Calculated properties

DFT-r2SCAN predicts that monoclinic La5Os2O12 (space group C2/m) has a formation energy from the elements of -2.88 eV per atom.
DFT-r2SCAN gives rhombohedral Ti5Sn2C3 (space group R-3m) a calculated bandgap of 0.00 eV.
DFT-HSE06 predicts that Tb5Ru2Te2 (space group Cmce) (remark: 4f levels left out) has a calculated bandgap of 0.00 eV.
rev-vdW-DF2 gives hexagonal aluminum monosulfide (AlS) (space group P63/mmc) a density of 2.24 g cm⁻³ and a formation energy ΔEcp relative to the most competing phases of 21 meV atom⁻¹.
r²SCAN+rVV10 predicts that rhombohedral Cs2RbAg3P2 (space group R-3m) has a density of 5.06 g cm⁻³, a formation energy ΔEcp relative to the most competing phases of 33 meV atom⁻¹ and a crystal binding energy relative to isolated atoms of 2.75 eV per atom.
DFT-r2SCAN predicts that the (0 1 0) surface of orthorhombic Zr6ON2 (space group Pnnm) has an E_vac − EF of 3.30 eV.
DFT-PBEsol predicts that monoclinic Y3Se2S2 (space group C2/m) has a square-wire resistivity ρ (w = 8 nm, T = 300 K) of 46.4 μΩ·cm.
DFT (HSE06) gives rhombohedral ZnFe(CO3)2 (space group R-3) (start: HSE06) a bandgap of the HSE06 calculation used as input to G0W0 of 4.00 eV.
r²SCAN's bands fitted to HSE06's (with spin-orbit coupling) gives stannite CuZn2GaSe4 (space group I-42m) an E_CBM − E_VBM of the bands used (HSE06+SOC) of 1.69 eV.
r²SCAN+rVV10, harmonic gives rhombohedral Sb2Te2S (space group R-3m) (element: Sb) a lowest Γ-point optical phonon frequency (r2SCAN, negative if imaginary) of 42 cm-1, a highest optical phonon frequency at the Gamma point calculated with r2SCAN without LO/TO splitting of 208 cm-1, a lowest cell-doubling phonon frequency (r2SCAN, negative if imaginary) of 16 cm-1, a largest imaginary phonon frequency (r2SCAN, given as negative, 0 if none) of 0 cm-1, a maximum phonon frequency (r2SCAN) of 235 cm-1 and a centre of gravity of the r²SCAN vibrational density of states of 105 cm-1.
r²SCAN, intrinsic part, bands filled at 300 K gives orthorhombic Ca2Ru3Ir2B4 (space group Fmmm) a collinear spin Hall conductivity from r2SCAN with spins parallel to the spin current of 164 ħ/e S/cm and a r2SCAN SHC of -37 ħ/e S/cm.
DFT-r2SCAN predicts that trigonal RhTiSbO6 (space group P312) has a total magnetic moment per atom of 0.00 Bohr magnetons per atom.
r²SCAN+rVV10 gives tetragonal Si3As4 (space group I-42m) a calculated bandgap of 0.36 eV.
phonons alone in r²SCAN, at 300 K gives tetragonal LaNi4P3 (space group P4/mmm) an electronic mean free path ℓ at room temperature calculated with r²SCAN of 2.6 nm.
r²SCAN+rVV10 predicts that orthorhombic SrP6N12H4 (space group Cmce) has an atomic volume of 10.6 Å³ per atom.
HSE06+D3 gives tetragonal In2SnS (space group I-42d) a formation energy from the elements of -0.22 eV per atom.
Boltzmann equation in r²SCAN+U gives rhombohedral CaVO2 (space group R-3m) (remark: without scattering by spins) a ratio of κph along the most conductive direction to that along the least conductive (300 K, Boltzmann equation, r²SCAN+U) of 1.23, a r2SCAN+U BTE phonon thermal conductivity κph in the direction of poorest heat conduction at room temperature of 26.99 W/m·K and a Tr(κph)/3 at room temperature from the phonon Boltzmann equation at the r2SCAN+U level of 31.05 W/m·K.
r²SCAN, quasi-harmonic to first order predicts that tetragonal NiCu2Zn (space group P4/mmm) has a mean linear thermal expansion coefficient at room temperature from r2SCAN of 13.9 ppm/K, a r2SCAN average linear TEC in the range 300–1000 K of 14.7 ppm/K, an average Grüneisen parameter at room temperature (r2SCAN) of 2.01 and an isochoric temperature derivative of pressure at room temperature from r2SCAN of 6.79 MPa/K.
DFT-r2SCAN predicts that AlN (space group F-43m) has a r2SCAN-calculated ε_inf of 4.25. As measured, AlN (F-43m) has an electronic permittivity of 4.2 (zinc blende).
r²SCAN+rVV10 predicts that monoclinic Na2(O2)Br (space group C2/c) has a shear modulus of 9 GPa and a modulus of elasticity in tension of 26 GPa.
DFT-r2SCAN predicts that hexagonal CeMgAg (space group P-62m) has a calculated bandgap of 0.00 eV.
DFT-r2SCAN gives CsNaHfTe3 (space group C2/c) a formation energy from the elements of -1.15 eV per atom.
Boltzmann equation in r²SCAN+rVV10 predicts that tetragonal ZnAl2GeN4 (space group I-42m) has a relative coherence contribution to the lattice thermal conductivity at room temperature (BTE, r2SCAN) of 0.22 %, a ratio of maximum to minimum directional lattice thermal conductivity at room temperature from the Boltzmann transport equation with the r2SCAN functional of 1.12, a worst-direction phonon thermal conductivity kph at room temperature (Boltzmann transport, r2SCAN) of 76.51 W/m·K, a mean ratio of phonon line width to phonon frequency at room temperature (DFT-BTE, r2SCAN) of 0.42 % and a BTE-calculated mean phonon thermal conductivity κph at room temperature using the r²SCAN functional of 82.80 W/m·K.
AMSET without the carriers' screening of phonons (r²SCAN's bands fitted to HSE06's, with spin-orbit coupling) predicts that orthorhombic CsYZnTe3 (space group Cmcm) has an electron mobility at 600 K (AMSET) of 10 cm²/(V s), an AMSET power factor at 600 K and optimal electron doping of 5.6 μW/(cm K²), a Seebeck coefficient calculated with AMSET at 600 K and an electron concentration of 10¹⁹ cm⁻³ of -392 μV K⁻¹, a zT_max (n-type, 600 K, assumed κ_lat) of 0.28, an AMSET-calculated n-type mobility at 600 K along the axis with the second-highest mobility of 4 cm²/(V s) and a polar optical phonon scattering rate of electrons in the pure crystal at 600 K of 316.5 per ps.